melt-quenched amorphous Si0.934B0.066:H (24 at.% H, density 1.995 g/cm³)
functional: r2SCAN+rVV10
remark: a learned potential made the glass; the alloy has partly unmixed
harmonic heat capacity at 100 K: 0.319 J/g·K
harmonic heat capacity at 150 K: 0.500 J/g·K
harmonic heat capacity at 200 K: 0.645 J/g·K
harmonic heat capacity at 250 K: 0.752 J/g·K
harmonic heat capacity at 300 K: 0.830 J/g·K
harmonic heat capacity at 400 K: 0.930 J/g·K

melt-quenched amorphous Si-B-Al-O (cation ratio Si:B:Al = 51:36:13)
functional: r2SCAN+rVV10
remark: a learned potential made the glass; the cells have voids
harmonic heat capacity at 100 K: 0.284 J/g·K
harmonic heat capacity at 150 K: 0.438 J/g·K
harmonic heat capacity at 200 K: 0.571 J/g·K
harmonic heat capacity at 250 K: 0.686 J/g·K
harmonic heat capacity at 300 K: 0.784 J/g·K
harmonic heat capacity at 400 K: 0.937 J/g·K

amorphous calcium-zirconium-magnesium-boron (68 at.% Ca, 20 at.% Zr, 5 at.% Mg and 7 at.% B)
functional: r2SCAN
remark: a learned potential made the glass; the alloy has partly unmixed
harmonic heat capacity at 500 K: 0.514 J/g·K
harmonic heat capacity at 600 K: 0.517 J/g·K

amorphous Sb40Se55S5
functional: r2SCAN+rVV10
remark: a learned potential made the glass
harmonic heat capacity at 500 K: 0.263 J/g·K
harmonic heat capacity at 600 K: 0.264 J/g·K

melt-quenched amorphous Ta-Bi-Ti-O (cation ratio Ta:Bi:Ti = 58:34:8)
functional: r2SCAN+rVV10
remark: a learned potential made the glass
harmonic heat capacity at 100 K: 0.131 J/g·K
harmonic heat capacity at 150 K: 0.184 J/g·K
harmonic heat capacity at 200 K: 0.225 J/g·K
harmonic heat capacity at 250 K: 0.256 J/g·K
harmonic heat capacity at 300 K: 0.279 J/g·K
harmonic heat capacity at 400 K: 0.309 J/g·K

melt-quenched amorphous antimony-tellurium-sulfur (13 at.% Sb, 49 at.% Te and 38 at.% S)
functional: r2SCAN+rVV10
remark: a learned potential made the glass
harmonic heat capacity at 100 K: 0.199 J/g·K
harmonic heat capacity at 150 K: 0.231 J/g·K
harmonic heat capacity at 200 K: 0.247 J/g·K
harmonic heat capacity at 250 K: 0.256 J/g·K
harmonic heat capacity at 300 K: 0.262 J/g·K
harmonic heat capacity at 400 K: 0.267 J/g·K

amorphous Hf53Sr30Sc17 oxide
functional: r2SCAN+rVV10
remark: a learned potential made the glass
harmonic heat capacity at 100 K: 0.149 J/g·K
harmonic heat capacity at 150 K: 0.217 J/g·K
harmonic heat capacity at 200 K: 0.268 J/g·K
harmonic heat capacity at 250 K: 0.305 J/g·K
harmonic heat capacity at 300 K: 0.332 J/g·K
harmonic heat capacity at 400 K: 0.365 J/g·K

melt-quenched amorphous Si-Sr-Ti-Al-O (cation ratio Si:Sr:Ti:Al = 35:24:22:19)
functional: r2SCAN+rVV10
remark: a learned potential made the glass
harmonic heat capacity at 500 K: 0.761 J/g·K
harmonic heat capacity at 600 K: 0.798 J/g·K

melt-quenched amorphous Sn-Al-In-Ga-O (cation ratio Sn:Al:In:Ga = 34:32:20:14)
functional: r2SCAN+rVV10
remark: a learned potential made the glass
harmonic heat capacity at 100 K: 0.171 J/g·K
harmonic heat capacity at 150 K: 0.264 J/g·K
harmonic heat capacity at 200 K: 0.341 J/g·K
harmonic heat capacity at 250 K: 0.400 J/g·K
harmonic heat capacity at 300 K: 0.445 J/g·K
harmonic heat capacity at 400 K: 0.503 J/g·K

amorphous Ni55Mo45
functional: r2SCAN
remark: a learned potential made the glass
harmonic heat capacity at 100 K: 0.194 J/g·K
harmonic heat capacity at 150 K: 0.254 J/g·K
harmonic heat capacity at 200 K: 0.283 J/g·K
harmonic heat capacity at 250 K: 0.299 J/g·K
harmonic heat capacity at 300 K: 0.308 J/g·K
harmonic heat capacity at 400 K: 0.317 J/g·K

amorphous iron-chromium-phosphorus (77 at.% Fe, 5 at.% Cr and 18 at.% P)
functional: r2SCAN
remark: a learned potential made the glass
harmonic heat capacity at 100 K: 0.252 J/g·K
harmonic heat capacity at 150 K: 0.346 J/g·K
harmonic heat capacity at 200 K: 0.396 J/g·K
harmonic heat capacity at 250 K: 0.425 J/g·K
harmonic heat capacity at 300 K: 0.442 J/g·K
harmonic heat capacity at 400 K: 0.461 J/g·K

amorphous cobalt-hafnium-tantalum (79 at.% Co, 16 at.% Hf and 5 at.% Ta)
functional: r2SCAN
remark: a learned potential made the glass
harmonic heat capacity at 100 K: 0.182 J/g·K
harmonic heat capacity at 150 K: 0.232 J/g·K
harmonic heat capacity at 200 K: 0.257 J/g·K
harmonic heat capacity at 250 K: 0.270 J/g·K
harmonic heat capacity at 300 K: 0.277 J/g·K
harmonic heat capacity at 400 K: 0.285 J/g·K

melt-quenched amorphous Pb-Zr-Al-O (cation ratio Pb:Zr:Al = 36:34:30)
functional: r2SCAN+rVV10
remark: a learned potential made the glass
harmonic heat capacity at 500 K: 0.404 J/g·K
harmonic heat capacity at 600 K: 0.417 J/g·K

amorphous Hf54Si24Sr11Zr11 oxide
functional: r2SCAN+rVV10
remark: a learned potential made the glass
harmonic heat capacity at 100 K: 0.144 J/g·K
harmonic heat capacity at 150 K: 0.213 J/g·K
harmonic heat capacity at 200 K: 0.268 J/g·K
harmonic heat capacity at 250 K: 0.309 J/g·K
harmonic heat capacity at 300 K: 0.341 J/g·K
harmonic heat capacity at 400 K: 0.384 J/g·K

amorphous iron-phosphorus (76 at.% Fe and 24 at.% P)
functional: r2SCAN
remark: a learned potential made the glass
harmonic heat capacity at 500 K: 0.481 J/g·K
harmonic heat capacity at 600 K: 0.486 J/g·K

amorphous Al59Ti29Hf12 oxide
functional: r2SCAN+rVV10
remark: a learned potential made the glass
harmonic heat capacity at 500 K: 0.733 J/g·K
harmonic heat capacity at 600 K: 0.767 J/g·K

melt-quenched amorphous Hf-Sc-O (cation ratio Hf:Sc = 50:50)
functional: r2SCAN+rVV10
remark: a learned potential made the glass
harmonic heat capacity at 500 K: 0.439 J/g·K
harmonic heat capacity at 600 K: 0.454 J/g·K

melt-quenched amorphous IGZO (Zn:In:Ga = 35:33:32)
functional: r2SCAN+rVV10
remark: a learned potential made the glass
harmonic heat capacity at 500 K: 0.503 J/g·K
harmonic heat capacity at 600 K: 0.518 J/g·K

amorphous Fe70B20Co10
functional: r2SCAN
remark: a learned potential made the glass
harmonic heat capacity at 100 K: 0.228 J/g·K
harmonic heat capacity at 150 K: 0.330 J/g·K
harmonic heat capacity at 200 K: 0.391 J/g·K
harmonic heat capacity at 250 K: 0.430 J/g·K
harmonic heat capacity at 300 K: 0.455 J/g·K
harmonic heat capacity at 400 K: 0.484 J/g·K

melt-quenched amorphous La-doped TiO2 (18 cation % La)
functional: r2SCAN+rVV10
remark: a learned potential made the glass
harmonic heat capacity at 500 K: 0.680 J/g·K
harmonic heat capacity at 600 K: 0.704 J/g·K

amorphous Hf44Sc44Y12 oxide
functional: r2SCAN+rVV10
remark: a learned potential made the glass
harmonic heat capacity at 100 K: 0.149 J/g·K
harmonic heat capacity at 150 K: 0.232 J/g·K
harmonic heat capacity at 200 K: 0.298 J/g·K
harmonic heat capacity at 250 K: 0.345 J/g·K
harmonic heat capacity at 300 K: 0.380 J/g·K
harmonic heat capacity at 400 K: 0.422 J/g·K

melt-quenched amorphous Hf-Y-Si-O (cation ratio Hf:Y:Si = 71:19:10)
functional: r2SCAN+rVV10
remark: a learned potential made the glass
harmonic heat capacity at 100 K: 0.128 J/g·K
harmonic heat capacity at 150 K: 0.191 J/g·K
harmonic heat capacity at 200 K: 0.241 J/g·K
harmonic heat capacity at 250 K: 0.278 J/g·K
harmonic heat capacity at 300 K: 0.306 J/g·K
harmonic heat capacity at 400 K: 0.342 J/g·K

melt-quenched amorphous SiC0.19 (density 2.512 g/cm³)
functional: r2SCAN+rVV10
remark: a learned potential made the glass
harmonic heat capacity at 500 K: 0.868 J/g·K
harmonic heat capacity at 600 K: 0.899 J/g·K

melt-quenched amorphous Zr-Hf-Ti-La-O (cation ratio Zr:Hf:Ti:La = 37:27:19:17)
functional: r2SCAN+rVV10
remark: a learned potential made the glass
harmonic heat capacity at 100 K: 0.156 J/g·K
harmonic heat capacity at 150 K: 0.238 J/g·K
harmonic heat capacity at 200 K: 0.302 J/g·K
harmonic heat capacity at 250 K: 0.349 J/g·K
harmonic heat capacity at 300 K: 0.383 J/g·K
harmonic heat capacity at 400 K: 0.425 J/g·K

melt-quenched amorphous Hf-Y-Nb-Zr-O (cation ratio Hf:Y:Nb:Zr = 58:20:16:6)
functional: r2SCAN+rVV10
remark: a learned potential made the glass
harmonic heat capacity at 500 K: 0.384 J/g·K
harmonic heat capacity at 600 K: 0.396 J/g·K

melt-quenched amorphous Sn-Zn-W-O (cation ratio Sn:Zn:W = 52:35:13)
functional: r2SCAN+rVV10
remark: a learned potential made the glass
harmonic heat capacity at 100 K: 0.170 J/g·K
harmonic heat capacity at 150 K: 0.248 J/g·K
harmonic heat capacity at 200 K: 0.308 J/g·K
harmonic heat capacity at 250 K: 0.352 J/g·K
harmonic heat capacity at 300 K: 0.385 J/g·K
harmonic heat capacity at 400 K: 0.427 J/g·K

melt-quenched amorphous silver-silicon-sulfur (8 at.% Ag, 29 at.% Si and 63 at.% S)
functional: r2SCAN+rVV10
remark: a learned potential made the glass
harmonic heat capacity at 100 K: 0.298 J/g·K
harmonic heat capacity at 150 K: 0.402 J/g·K
harmonic heat capacity at 200 K: 0.476 J/g·K
harmonic heat capacity at 250 K: 0.527 J/g·K
harmonic heat capacity at 300 K: 0.563 J/g·K
harmonic heat capacity at 400 K: 0.605 J/g·K

melt-quenched amorphous (Ta0.56Nb0.44)2O5
functional: r2SCAN+rVV10
remark: a learned potential made the glass
harmonic heat capacity at 500 K: 0.421 J/g·K
harmonic heat capacity at 600 K: 0.437 J/g·K

amorphous iron-cobalt-niobium-silver-boron (74.8 at.% Fe, 5 at.% Co, 2 at.% Nb, 0.2 at.% Ag and 18 at.% B)
functional: r2SCAN
remark: a learned potential made the glass
harmonic heat capacity at 500 K: 0.488 J/g·K
harmonic heat capacity at 600 K: 0.496 J/g·K

melt-quenched amorphous SiC3.545 (density 2.014 g/cm³)
functional: r2SCAN+rVV10
remark: a learned potential made the glass
harmonic heat capacity at 500 K: 1.13 J/g·K
harmonic heat capacity at 600 K: 1.24 J/g·K

melt-quenched amorphous Hf26.8Ba14.4O40.6N18.2
functional: r2SCAN+rVV10
remark: a learned potential made the glass
harmonic heat capacity at 100 K: 0.132 J/g·K
harmonic heat capacity at 150 K: 0.179 J/g·K
harmonic heat capacity at 200 K: 0.215 J/g·K
harmonic heat capacity at 250 K: 0.241 J/g·K
harmonic heat capacity at 300 K: 0.260 J/g·K
harmonic heat capacity at 400 K: 0.284 J/g·K

amorphous zirconium-tungsten-iridium (67 at.% Zr, 28 at.% W and 5 at.% Ir)
functional: r2SCAN
remark: a learned potential made the glass; some cells are partly ordered
harmonic heat capacity at 100 K: 0.150 J/g·K
harmonic heat capacity at 150 K: 0.177 J/g·K
harmonic heat capacity at 200 K: 0.188 J/g·K
harmonic heat capacity at 250 K: 0.193 J/g·K
harmonic heat capacity at 300 K: 0.196 J/g·K
harmonic heat capacity at 400 K: 0.200 J/g·K